Simulation summary

We ran r2SCAN+rVV10 on SnBaF4 [P4/nmm] and found that its VB1–VB2 splitting at the VBM is 0.89 eV, its minimum CB to CB+1 separation ΔE_min around the CBM is 0.00 eV, its smallest separation ΔE_min to the next band for near-edge hole states is 0.19 eV, its average effective mass of the heavier carrier is 2.51 m_0 and its ⟨m*⟩(heavier carrier)/⟨m*⟩(lighter carrier) is 3.80.